Simulation summary

[DFT-r2SCAN] glassy Fe₇₁Ta₂₀C₉ (remark: a learned potential made the glass): mass density = 10.2 g cm⁻³